Compound & Case & Theory & Remark & Result \\
\hline
amorphous InGaO_x (In/Ga = 1/2) & Ga atom (bonded to 4 O; 3.88 Å from the defect) at an O vacancy (charge 0; the missing O was bonded to 1 In and 2 Ga; nearest metals Ga at 1.2 Å, In at 2.2 Å, Ga at 2.6 Å, Ga at 2.8 Å and Ga at 3.5 Å) & DFT (r2SCAN) & such values missed their lab check; a learned potential made the glass & ⁷¹Ga quadrupole coupling constant (C_Q) 19.7 MHz; EFG asymmetry parameter η 0.71 \\
amorphous Ga-Zn oxide (Ga:Zn = 5:1) & Ga atom (bonded to 4 O at 1.78 to 1.89 Å), defect-free, quenched sample 7 & r2SCAN with semicore states & such values missed their lab check; a learned potential made the glass & ⁷¹Ga quadrupole coupling constant (C_Q) -15.3 MHz \\
amorphous InGaO_x (In/Ga = 1/5) & Ga atom (bonded to 5 O; 3.71 Å from the defect) at an O vacancy holding one H (charge -1; as H on metal; the missing O was bonded to 3 Ga; nearest metals Ga at 2.0 Å, Ga at 2.2 Å, Ga at 2.2 Å, Ga at 3.4 Å and In at 3.5 Å) & LAK on r2SCAN geometries & such values missed their lab check; a learned potential made the glass; it may ionize in a larger cell; metals trap two of the electrons, and in HSE06 such forms are almost never as stable as charge +1 & ⁷¹Ga quadrupole coupling constant (C_Q) 11.4 MHz \\
amorphous 1:3:6 indium-gallium-zinc oxide & Ga atom (bonded to 4 O at 1.82 to 1.96 Å), quenched, defect-free, sample ID 6 & r2SCAN with semicore states & such values missed their lab check; a learned potential made the glass & ⁷¹Ga quadrupole coupling constant (C_Q) 20.3 MHz \\
amorphous 2:3:1 indium-gallium-zinc oxide & Ga atom (bonded to 5 O; 3.73 Å from the defect) at an O vacancy holding one H (charge -1; as H on metal; the missing O was bonded to 2 In, 1 Ga and 1 Zn; nearest metals In at 1.7 Å, Zn at 2.2 Å, Ga at 2.3 Å, In at 3.1 Å and Ga at 3.4 Å) & LAK on r2SCAN geometries & such values missed their lab check; a learned potential made the glass; it may ionize in a larger cell; metals trap two of the electrons, and in HSE06 such forms are almost never as stable as charge +1 & ⁷¹Ga quadrupole coupling constant (C_Q) 12.9 MHz \\
amorphous Ga-Zn oxide (Ga:Zn = 1:1) & Ga atom (bonded to 5 O; to 4 O without the defect; 2.64 Å from the defect) at interstitial H (charge -1; as a hydroxyl; nearest metals Zn at 2.5 Å, Ga at 2.6 Å, Ga at 2.6 Å, Zn at 2.7 Å and Zn at 2.9 Å) & LAK on r2SCAN geometries & such values missed their lab check; a learned potential made the glass; metals trap two of the electrons & ⁷¹Ga quadrupole coupling constant (C_Q) -9.6 MHz \\
amorphous Ga-Zn oxide (Ga:Zn = 2:1) & Ga atom (bonded to 4 O; 3.85 Å from the defect) at an O vacancy holding one H (charge -1; as H on metal; the missing O was bonded to 2 Ga and 1 Zn; nearest metals Ga at 1.8 Å, Ga at 1.9 Å, Ga at 3.1 Å, Ga at 3.1 Å and Zn at 3.3 Å) & HSE06 on r2SCAN geometries & such values missed their lab check; a learned potential made the glass; metals trap two of the electrons & ⁷¹Ga quadrupole coupling constant (C_Q) -23.6 MHz \\
amorphous Ga₂O₃ & Ga atom (bonded to 4 O; 3.77 Å from the defect) at an O vacancy holding one H (charge -1; as H on metal; the missing O was bonded to 3 Ga; nearest metals Ga at 1.4 Å, Ga at 1.7 Å, Ga at 2.1 Å, Ga at 3.1 Å and Ga at 3.5 Å) & LAK on r2SCAN geometries & such values missed their lab check; a learned potential made the glass; metals trap two of the electrons & ⁷¹Ga quadrupole coupling constant (C_Q) -20.2 MHz \\
amorphous InGaZnO₄ & Ga atom (bonded to 4 O; 2.47 Å from the defect) at an O vacancy holding two H (charge 0; as one H on metal and a hydroxyl; the missing O was bonded to 3 In; nearest metals In at 2.0 Å, In at 2.2 Å, In at 2.3 Å, Zn at 3.0 Å and In at 3.2 Å) & HSE06 on r2SCAN geometries & such values missed their lab check; a learned potential made the glass; includes a lasting rearrangement of the glass & ⁷¹Ga quadrupole coupling constant (C_Q) 19.8 MHz \\
amorphous 1:4:1 indium-gallium-zinc oxide & Ga atom (bonded to 5 O; to 4 O without the defect; 2.66 Å from the defect) at interstitial H (charge -1; as a hydroxyl; nearest metals Ga at 2.5 Å, Ga at 2.7 Å, In at 2.7 Å, In at 2.7 Å and Zn at 2.8 Å) & LAK on r2SCAN geometries & such values missed their lab check; a learned potential made the glass; metals trap two of the electrons, and in HSE06 such forms are almost never as stable as charge +1; includes a lasting rearrangement of the glass; the sign means little, as η is near 1 & ⁷¹Ga quadrupole coupling constant (C_Q) -15.3 MHz \\
amorphous 1:3:2 indium-gallium-zinc oxide & Ga atom (bonded to 4 O; 3.80 Å from the defect) at an O vacancy holding one H (charge -1; as H on metal; the missing O was bonded to 2 Ga and 1 Zn; nearest metals Ga at 1.5 Å, Ga at 1.6 Å, Zn at 2.0 Å, Ga at 3.5 Å and Zn at 3.5 Å) & DFT (r2SCAN) & such values missed their lab check; a learned potential made the glass; metals trap two of the electrons, and in HSE06 such forms are almost never as stable as charge +1 & ⁷¹Ga quadrupole coupling constant (C_Q) -14.6 MHz; EFG asymmetry parameter η 0.67 \\
amorphous GaZnO_x (Ga/Zn = 1/2) & Ga atom (bonded to 4 O; 3.67 Å from the defect) at an O vacancy holding one H (charge -1; as H on metal; the missing O was bonded to 3 Ga; nearest metals Ga at 1.5 Å, Ga at 1.9 Å, Ga at 2.0 Å, Zn at 2.5 Å and Zn at 3.4 Å) & LAK on r2SCAN geometries & such values missed their lab check; a learned potential made the glass; it may ionize in a larger cell; metals trap two of the electrons, and in HSE06 such forms are almost never as stable as charge +1; the sign means little, as η is near 1 & ⁷¹Ga quadrupole coupling constant (C_Q) -8.1 MHz \\